Calculated properties

rev-vdW-DF2 run on Al(N(CH3)2)3 adsorbed on Al/Sc-terminated Al3Sc(111) precovered with 10.3 Sc per nm², surface cell area 2.03 nm² (remark: the surface itself rearranges) finished: shortest Al-Sc distance (adsorbate Al, surface Sc) = 2.85 Å, shortest C-Sc distance (adsorbate C, surface Sc) = 2.80 Å, shortest N-Sc distance (adsorbate N, surface Sc) = 2.22 Å, length of the longest Al-N bond within the adsorbed species = 2.02 Å, length of the longest C-N bond within the adsorbed species = 1.48 Å